Computed values

| Crystal | Space group | System | Method | Remark | Result | observed |
|---|---|---|---|---|---|---|
| V6IrGa | Pm-3 | neutral V-on-Ir antisite, 32-atom cell | DFT-HSE06 | - | mean density of states in a window of roughly ±0.4 eV centred on EF 0.642 states/eV per atom | - |
| Ge4SSe3 | Pm | - | rev-vdW-DF2 | - | formation energy -0.3 eV atom⁻¹ | - |
| Ti5Co7 | P-3m1 | - | DFT-PBEsol | - | unit-cell edge length a 4.761 Å; cell length c 7.494 Å; mass density 7.359 g/cm^3; mean nearest-neighbor separation 2.436 Å; minimum distance between any two atoms 2.311 Å | - |
| CIn2Y6(111) surface | Fm-3m | 5.6 Å thick film | DFT-HSE06 | - | calculated VBM–CBM gap 0.0 eV | - |
| V3C2 | R-3c | - | DFT-HSE06 | - | mean density of states in a window of roughly ±0.4 eV centred on EF 0.423 states/eV per atom | - |
| MgZnGa | C2/m | - | DFT (LDA) | - | calculated VBM–CBM gap 0.0 eV | - |
| CdHg2Te5Zn2 | I-4m2 | - | Stillinger-Weber (force field) | - | bulk modulus B 46 GPa | - |
| K2PbTe4Zr | P2/m | V_Pb (q = 0), 32-atom host supercell | DFT-HSE06 | - | calculated largest eigenvalue gap in the neighborhood of the Fermi level 0.923 eV; calculated E_LUMO − E_HOMO 0.000 eV | - |
| AgCr2S4 | I41/amd | Hg_Ag, site fraction 1/4 | DFT-PBEsol | - | mean density of states in a window of roughly ±0.4 eV centred on EF 0.396 states/eV per atom; near-EF spin polarization 83.61 %; net spin magnetic moment per cell 21.07 μ_B; maximum spin magnetic moment on a single atom 2.624 μ_B | - |
| iridium monoboride | P63/mmc | V_B (q = 0), Ir-rich limit, 32-atom supercell | DFT-r2SCAN | - | E_form 0.2 eV | - |
| ZrSnSe4 | Cmc21 | sheet, 2 layers | DFT (LDA) | - | electron affinity (EA) 4.4 eV | - |
| LaRhNiSnSb | P4/nmm | (100) surface, 6.6 Å film | DFT-HSE06 | doubtful | mean density of states in a window of roughly ±0.2 eV centred on EF 0.439 states/eV per atom | - |
| AuSnZr6 | Pm-3 | - | optB86b-vdW | - | mean density of states in a window of roughly ±0.4 eV centred on EF 0.882 states/eV per atom | - |
| alpha-elemental boron | R-3m | P_B (7-fold site), site fraction 1/48 | DD-r2SCANH | - | calculated largest eigenvalue gap in the neighborhood of the Fermi level 1.572 eV; calculated E_LUMO − E_HOMO 1.572 eV | undoped B (phase not stated): band gap 1.55 eV (298 K) |
| Nb5S2 | I4/mmm | (110) surface, 4.7 Å film | DFT-PBEsol | - | calculated VBM–CBM gap 0.0 eV | - |
| AlInSb2 | R3m | Ge_Al (site 2 of 2), site fraction 1/8 | PET-OMat-S+D3(BJ) (machine-learned potential) | - | energy of substitution 0.7 eV | - |